DFT results

crystal; space group; case; method; remark; principal value of A(⁶⁹Ga) closest to zero [MHz]; intermediate-magnitude principal value of the ⁶⁹Ga hyperfine tensor [MHz]; gallium-69 hyperfine parameter along the principal axis of strongest coupling [MHz]
zinc-blende gallium phosphide; F-43m; substitutional mercury on the gallium site (Hg_Ga), charge 0, spin 1/2, about Cs symmetry, nucleus: Ga with 4 P at 2.34 to 2.37 Å, 2.34 Å from the atom with the most spin, mean of 2 alike; HSE06; "probably depends on the cell's size; sensitive to the k-mesh; the isotropic part lacks core polarization"; -35.8; -42.1; -43.7